We ran PBEsol on AuAg3Sb4Te4 (P1, #1) (Cm-ordered) and found that its volume is 26.5 Å³/atom.
We ran PBEsol on Ir2FeHf3 (P4/mmm, #123) ((001) plane strained biaxially by +1.2%) (remark: doubtful) and found that its density of states within about 0.2 eV of the Fermi level is 0.643 states/eV per atom.
When Ga2Te2S3 (C2/m) is calculated with rev-vdW-DF2, the hole mass (harmonic mean over directions) is 0.203 m_e.
We ran HSE06 on PbIn3Ru2 (Pmmm, #47) (remark: doubtful: it includes the strain energy of another functional's geometry) and found that its energy relative to the Fmmm order is 4.002 meV/atom.
We ran r2SCAN on CoMn2Cr (Fm-3m, #225) (biaxially strained by +2.4% in the (110) plane, cell otherwise fixed) and found that its density of states within about 0.2 eV of the Fermi level is 1.145 states/eV per atom, its mean Fermi velocity is 1.828 10⁵ m/s, its spin polarisation near the Fermi level is 59.27 %, its largest spin moment on one atom is 3.422 μB, its orbital moment of the most magnetic element is 0.011 μB and its energy relative to the unstrained cell is 2.438 meV/atom.
We ran SevenNet-l3i5 (machine-learned potential) on Fe7Ge (Fm-3m, #225) and found that its volume is 12.1 Å³/atom.
We ran PBEsol on Ga2NiCo2RhFe2 (P-4m2, #115) and found that its volume is 11.8 Å³/atom.
When Al4Ru5Nb (P4/mmm, #123) is calculated with r2SCAN, the volume is 13.9 Å³/atom.
When VRuCoAl (P4mm) is calculated with PBEsol, the density of states within about 0.2 eV of the Fermi level is 0.790 states/eV per atom, the mean Fermi velocity is 1.801 10⁵ m/s, the spin polarisation near the Fermi level is 41.24 %, the shear modulus (Hill average) is 110.0 GPa, the Young's modulus (Hill average) is 283.7 GPa and the elastic constant C11 is 342.4 GPa.
We ran r2SCAN on Al5LiIr6 (Cmmm, #65) and found that its longest distance from Li to its first shell of neighbours is 2.584 Å.
When TiZr3Sb2As2 (P-6m2, #187) is calculated with r2SCAN, the lattice constant a is 3.892 Å, the lattice constant c is 26.36 Å, the density is 6.869 g/cm³ and the mean distance to the nearest neighbour is 2.716 Å.
We ran rev-vdW-DF2 on CrZrSe4 (P2/m, #10) and found that its net magnetic moment is 0.37 μB/atom.